DFT results

Heusler ScPd₂Sn, titanium substituting for scandium, site fraction 1/8 by AM05 => DOS within ~0.4 eV of E_F 0.492 states/eV per atom
hawleyite (cadmium sulfide), silicon substituting for cadmium, site fraction 1/16 by r2SCAN+rVV10 => calculated maximum bandgap in the neighbourhood of the Fermi energy 1.064 eV, calculated energy separation between the highest filled and lowest empty states 0.717 eV [experiment: undoped CdS (sphalerite, F-43m): band gap = 2.42 eV (298 K)]
orthorhombic HfZr₂AlN in #63 by DFT (PBEsol) => atomic volume 16.9 Å³/atom
tetragonal BaFeRhP₂ in #119, neutral iron-on-rhodium antisite, simulation box of 25 atoms by r2SCAN meta-GGA => average outward displacement of the defect's nearest neighbors -0.111 Å, maximum host-atom displacement Δr_max 0.114 Å
orthorhombic Sr₂IrGe in #38, (010)-oriented surface, 11.8-Å-thick slab by DFT (PBEsol) => surface energy γ 0.83 J/m2
tetragonal Sr₂Rh₄PdSb₃ in #115, neutral strontium-site vacancy, vs. pure elements, 30 atoms/cell by r2SCAN meta-GGA => E_form 3.61 eV
trigonal Nb₄W₂Mo₃ in #164, (11-20)-oriented surface, 6.8-Å-thick slab by HSE06 hybrid DFT (remark: doubtful: it includes the strain energy of another functional's geometry) => surface energy γ 3.14 J/m2
monoclinic Sr₃GaSb₃ in #14, zinc substituting for gallium (site 1 of 2), site fraction 1/8 by BLYP (remark: doubtful: it includes the strain energy of another functional's geometry) => energy of substitution -0.10 eV
CaAuInGa in Cmc21, (110) surface, 12.5 Å film by PET-OMat-S (machine-learned potential) => surface energy γ 0.75 J/m2
hexagonal Y₃MnAl₃Ge₂ in #189, neutral yttrium-site vacancy, simulation box of 27 atoms by HSE06 hybrid DFT (remark: not the ground state; doubtful) => net spin magnetic moment per cell 9.545 μB
monoclinic AuIn₈Bi₂ in #12 by DFT (PBEsol) => formation enthalpy -0.01 eV/atom
monoclinic TaNb₆Mo₂ in #12, (100)-oriented surface, 9.7-Å-thick slab by HSE06 hybrid DFT => DOS within ~0.2 eV of E_F 0.713 states/eV per atom
tetragonal SnPbSeTe in #119 by rSCAN (remark: doubtful: the cell and its end members may not have kept one structure) => mixing energy relative to Pb₂SeTe and Sn₂SeTe in the I41/amd structure 6.405 meV per atom
rhombohedral SrLaTeSe in #160, (11-20)-oriented surface, 11.0-Å-thick slab by HSE06 hybrid DFT (remark: doubtful: it includes the strain energy of another functional's geometry) => surface energy γ 0.70 J/m2
triclinic InAl₂As₃ in #1, carbon substituting for arsenic (site 6 of 6), site fraction 1/12 by HSE06 hybrid DFT (remark: doubtful: it includes the strain energy of another functional's geometry) => energy of substitution 3.28 eV
tetragonal SnTe₃ in #129, (100)-oriented surface, 8.8-Å-thick slab by PET-OMAD-S (machine-learned potential) => surface energy γ 0.30 J/m2